First-principles data

[HSE06] Co-Cu compound Co3Cu (R-3m), (11-20) surface plane, 3.7 Å film (remark: doubtful: it includes the strain energy of another functional's geometry): surface energy = 1.8 J m⁻²
[MACE-MPA-0 (machine-learned potential)] Fe-Cu-Al compound Fe2CuAl3 (P4/mmm), (110) surface plane, 6.1 Å film: surface energy = 1.6 J m⁻²
[r²SCAN+D3(BJ)-ATM] magnesium zirconium oxide (MgZrO3) (R-3), (10-11) surface plane, 8.8 Å film: surface energy = 1.7 J m⁻²
[HSEsol] MgSc4AgZn2 (R-3m), (11-20) surface, 7.2 Å film (remark: doubtful: it includes the strain energy of another functional's geometry): surface energy = 1.4 J m⁻²
[PBEsol] potassium palladium sulfide (K2PdS2) (Cmc21), (010) surface plane, 22.9 Å film: surface energy = 0.5 J m⁻²
[HSE06] HgCu2SiS3Se (Cm), (010) surface plane, 11.6 Å film: surface energy = 0.4 J m⁻²
[r2SCAN] phenacite-type Ge3N4, (0001) surface plane, 7.7 Å film: surface energy = 2.3 J m⁻²
[PBEsol+D3] Na5HCl4 (R-3m), (11-20) surface plane, 3.9 Å film (remark: doubtful: it includes the strain energy of another functional's geometry): surface energy = 0.5 J m⁻²